First-principles data

[r2SCAN+U+rVV10] ordered Cs1.5Rb0.5CoCl4 [P-3m1]: magnetic moment = 0.00 μB/atom
[r2SCAN+U] NaIn2UI6 [R3]: magnetic moment = 0.30 μB/atom
[r2SCAN meta-GGA] CaScPu2O8 [Pmmn]: magnetic moment = 0.42 μB/atom
[r2SCAN+U] TlMn2O4 [C2/c]: magnetic moment = 0.00 μB/atom
[r2SCAN+U+rVV10] EuNi(OH)2Cl2 [P3m1]: magnetic moment = 0.62 μB/atom
[r2SCAN meta-GGA] V2Rh3Cu [P2/m]: magnetic moment = 0.00 μB/atom
[r2SCAN meta-GGA] MnCo2Pt8 [C2/m]: magnetic moment = 0.97 μB/atom
[r2SCAN meta-GGA] Ni2Cu3Au2 [C2/m]: magnetic moment = 0.00 μB/atom